Calculated properties

Fe2CoB2 (P4/mbm) / SevenNet-0 (machine-learned potential) (remark: doubtful: it relaxed to a cell whose proportions differ from the given one's by over 8%) / formation energy per atom: -0.34 eV atom⁻¹
rhombohedral Ta₇Ni₆ (R-3m, No. 166) / PBEsol / formation energy per atom: -0.29 eV atom⁻¹